r2SCAN+U run on monoclinic Ca₃O₆Ti₂ [C2/m] finished: net spin moment = 0.00 μB/atom
r²SCAN run on orthorhombic HfO₆Pd₂ [Pmn2₁] finished: net spin moment = 0.00 μB/atom
r²SCAN run on rhombohedral Be₅N₄Zn [R3m] finished: net spin moment = 0.00 μB/atom
r²SCAN run on ZnGa2TiO6 [Cm] finished: net spin moment = 0.00 μB/atom
r2SCAN+rVV10 run on monoclinic PdTe₄ [P2/m] finished: net spin moment = 0.00 μB/atom
r²SCAN run on cubic AgCo₃O₁₂Ru₄ [Im3̄] finished: net spin moment = 0.00 μB/atom
r²SCAN run on monoclinic Ba₃P₄Ru₂ [P2₁] finished: net spin moment = 0.00 μB/atom
r²SCAN run on triclinic Bi₂MgO₈Pb [P1̄] finished: net spin moment = 0.00 μB/atom
r2SCAN+U run on monoclinic O₂₇Ru₆W₄ [C2/m] (remark: the magnetic order is undecided) finished: net spin moment = 0.07 μB/atom
r²SCAN run on orthorhombic CaNi₃Se₄ [Imm2] finished: net spin moment = 0.00 μB/atom
r²SCAN run on Eu3Dy2Si3 [P4/mbm] (remark: 4f moments left out; the magnetic order is undecided) finished: net spin moment = 1.87 μB/atom
r²SCAN run on rhombohedral FeMn₆ [R3̄] finished: net spin moment = 0.00 μB/atom
r²SCAN run on tetragonal Mn₂NNaS [P4mm] finished: net spin moment = 0.00 μB/atom
r²SCAN run on MgMoCo [Imma] finished: net spin moment = 0.00 μB/atom
r²SCAN run on orthorhombic Ag₃Ge₂ [Cmcm] finished: net spin moment = 0.00 μB/atom
r2SCAN+rVV10 run on triclinic CoGeMo₂Se₆ [P1] finished: net spin moment = 0.00 μB/atom